First-principles data

r²SCAN predicts that trigonal ordered Hf0.5Zr0.5N in P-3m1 (uniaxial strain ∥ [11-20]: -1.5%) has a unit cell dimension a of 3.157 angstrom, a unit-cell edge length c of 10.93 angstrom, a density of 10.58 g/cm³, an avg. NN distance rNN of 2.255 angstrom, a shortest N–neighbor distance in the first coordination shell of 2.243 angstrom and a longest N–neighbour distance in the first coordination sphere of 2.306 angstrom.
GGA-PBEsol predicts that monoclinic ordered InSe0.25S0.75 in Pm (+1.2% shear, axes [001] and [010]) has a hole conductivity effective mass (directional harmonic mean) of 0.301 m_0, a strain-induced change in total energy of 0.169 meV/atom and a shear stress σs of 0.264 GPa.
rev-vdW-DF2 predicts that trigonal Ge2Ni2O5 in P-3m1 has a density of 5.269 g/cm³, an avg. NN distance rNN of 1.955 angstrom, a unit cell dimension a of 3.135 angstrom, a unit-cell edge length c of 12.69 angstrom and a mean bond length between the Ni site and its 6 nearest neighbours of 2.371 angstrom.
GGA-PBEsol gives hexagonal ordered Ge0.75Si0.25 in P-6m2 (uniaxial strain ∥ [0001]: -2%) a strain-induced change in total energy of 4.572 meV/atom and an applied uniaxial stress (σ > 0 for tension) of -3.303 GPa.